Simulation summary

[Hartree-Fock] orthorhombic In6 P1 Sb5 (C222): theoretical band gap = 5.25 eV
[mBEEF] NbFePtPd (I-4m2): volume = 14.5 Å³ per atom
[r2SCAN+D3(BJ)] triclinic Al4 At4 Se3 Te1 (P1): density = 5.175 g/cm³, mean distance to the nearest neighbour = 2.511 Å, lattice constant a = 7.935 Å, lattice constant b = 8.011 Å, lattice constant c = 8.351 Å, mean distance from Se to its 3 nearest neighbours = 2.463 Å
[PET-MAD-S 1.6 (machine-learned potential)] tetragonal Al1 Cu1 Ir2 (P4mm): bulk modulus = 225 GPa
[BLYP] B8 MgTe (remark: doubtful: it includes the strain energy of another functional's geometry): energy relative to the R3m structure = 195.4 meV/atom
[PBEsol] MgAg2Sn (P4/mmm): elastic constant C33 = 110.2 GPa, elastic constant C44 = 22.51 GPa, Drude plasma energy (mean over directions) = 7.760 eV, Drude plasma energy (in the basal plane) = 7.494 eV, Drude plasma energy (along c) = 8.265 eV, resistivity times mean free path, ρλ (mean over directions) = 10.32 10⁻¹⁶ Ω m²
[RS-DDH] zinc-blende GaN (F4̄3m), -2% biaxial strain in the (110) plane: theoretical band gap = 3.20 eV [expt.: unstrained GaN (zincblende, F-43m): band gap 3.3 eV (0 K)]
[SCAN] hexagonal Mo1 S2 Te2 Ti1 (P6̄m2) (remark: doubtful: it includes the strain energy of another functional's geometry): energy of formation = -0.81 eV per atom
[r2SCAN+SOC] K2ZnGeCl6 (R3): energy of formation = -1.57 eV per atom
[PBEsol] tetragonal Cu1 Li2 (I4/mmm): volume = 14.1 Å³ per atom
[revTPSS] tetragonal Ag3 Ca1 Sr2 (P4/mmm): energy of formation = -0.16 eV per atom
[PET-MAD-S 1.6+D3(BJ) (machine-learned potential)] rhombohedral Li1 Rh1 Se2 (R3m): volume = 19.2 Å³ per atom